Calculated properties

* Al<sub>5</sub>CuY<sub>3</sub> (space group P-62m): r2SCAN+D3(BJ)-ATM formation energy -0.55 eV per atom
* ordered RuGe<sub>0.125</sub>Si<sub>0.875</sub> (space group P4/mmm): SevenNet-l3i5 (machine-learned potential) formation energy -0.58 eV per atom
* AgPt<sub>5</sub> (space group Cmmm): BEEF-vdW (remark: doubtful: it includes the strain energy of another functional's geometry) formation energy 0.04 eV per atom
* TaV2 (space group P63/mmc): MACE-MPA-0 (machine-learned potential) formation energy -0.11 eV per atom